Simulation summary

formula	space group	case	functional	remark	result
tetragonal RbBa4Sb3O	I4/mcm, no. 140	n-type conduction	r2SCAN + spin-orbit coupling	The undoped crystal's own electrons and holes change the coefficient by 10 μV/K or more up to 10¹⁸ per cm³ at 900 K, and the second set's often at heavier doping and lower temperature too. Those values hang on the gap, and on giving electrons and holes the same relaxation time. r2SCAN usually makes a gap too narrow. HSE06 gives these bands a gap of 1.51 eV	Seebeck coefficient α for a doping density of 1e+18/cm³ at 600 K -742 uV/K; Seebeck coefficient α for a doping density of 1e+19/cm³ at 600 K -544 uV/K; Seebeck coefficient α for a doping density of 1e+20/cm³ at 600 K -345 uV/K; Seebeck coefficient α for a doping density of 1e+21/cm³ at 600 K -137 uV/K
orthorhombic In2GeS4	Pnma, no. 62	valence-band holes	r2SCAN + spin-orbit coupling	The undoped crystal's own electrons and holes change the coefficient by 10 μV/K or more up to 10¹⁸ per cm³ at 900 K, and the second set's often at heavier doping and lower temperature too. Those values hang on the gap, and on giving electrons and holes the same relaxation time. r2SCAN usually makes a gap too narrow. HSE06 gives these bands a gap of 1.30 eV	Seebeck coefficient α for a doping density of 1e+18/cm³ at room temperature 493 uV/K; Seebeck coefficient α for a doping density of 1e+19/cm³ at room temperature 299 uV/K; Seebeck coefficient α for a doping density of 1e+20/cm³ at room temperature 139 uV/K; Seebeck coefficient α for a doping density of 1e+21/cm³ at room temperature 33 uV/K